Simulation summary

The etch step (*O)Si(OH)3 + H2O(g) → *OH + Si(OH)4(g) (H2O breaking the last Si-O back bond, with a neighbouring group of the surface as the proton's relay; once the site has reacted with 2 H2O) on amorphous SiO2 with 1.4 × 10¹⁴ free OH groups/cm² (at the Si that starts bonded to O at 1.62, O at 1.63, O at 1.63 and O at 1.64 Å, whose 1.64 Å bond breaks, 1.45 nm² cell) was studied in r2SCAN+rVV10 (remark: one patch of a glass that a learned potential made; one site of one small amorphous model; the surface is metastable, as it has a lower form), where its energy of the highest occupied state of the initial slab, referenced to vacuum equals -8.07 eV, its E_LUMO (slab, before reaction, vs. vacuum) equals -2.15 eV, its top of the slab's occupied states relative to vacuum at the end of the step, with any evolved gas removed equals -7.99 eV and its bottom of the slab's unoccupied states relative to vacuum at the end of the step, with any evolved gas removed equals -2.00 eV.